Simulation summary

compound	space group	case	theory	remark	result
AgNiZr4	P4/mcc, No. 124	-	EAM (force field)	-	lowest Γ-point phonon frequency excluding acoustic modes (imaginary reported as negative) 69.82 cm⁻¹
BrHIY	-	neutral hydrogen monovacancy in a sheet, supercell of 36 atoms	r²SCAN+rVV10	doubtful	electron affinity (EA) 3.31 eV
Cd2Pb4Se5Te	P-3m1, No. 164	(10-10) face, 3.7-Å-thick slab	DFT-r2SCAN	-	electron affinity (EA) 3.82 eV
AgAlCo2	P-6m2, No. 187	(11-20) face, 6.7-Å-thick slab	HISS	-	calculated band gap 0.00 eV
Zr3Ti4As4	Immm	neutral Ti-on-As antisite (9-fold site), 33-atom cell, from the pure elements	r²SCAN+D3(BJ)	-	ΔE_f 3.75 eV
CdHgSe2Te2Zn2	C2, No. 5	-	Stillinger-Weber (force field)	-	transverse elastic wave velocity in the polycrystal 1.986 km s⁻¹; Debye temperature from elastic wave velocities 217.8 K
Rb4SeTe	R-3m	-	WC	-	cell volume per atom 46.1 A^3/atom
lithium carbonate (Li2CO3)	P63/mcm, No. 193	neutral oxygen self-interstitial, 36-atom cell, μ_i = μ_i(pure element)	DFT-PBEsol	-	ΔE_f 2.65 eV
GaRh2Ta	P4/mmm, No. 123	(110) face, 6.1-Å-thick slab	HISS+SOC	-	N(E) within ~0.2 eV of E_F 0.402 states/eV per atom
SnBiTe3	P-31m	-	vdW-DF-C09	-	cell volume per atom 35.2 A^3/atom
B2Ir3Lu	P6/mmm, No. 191	neutral lutetium monovacancy, 36-atom cell, μ_i = μ_i(pure element)	DFT-HSE06	doubtful: it includes the strain energy of another functional's geometry	ΔE_f 4.27 eV
Mg3RhSc4	P4/mmm, No. 123	(110) face, 11.5-Å-thick slab	DFT-r2SCAN	-	surface energy 1.16 J/m^2